First-principles data

With MVS, we obtain for La2Fe2O3S2 in I4/mmm (spins alternating (101) planes) a net moment of 0.00 μB/atom. Calculations on FePt6Ni in P4/mmm, tetragonal (+2% isotropic strain within the (001) plane) with PBEsol+DMFT yield a largest lasting moment of a d shell in the paramagnet of 2.912 μB and a largest instantaneous moment of a d shell of 3.058 μB.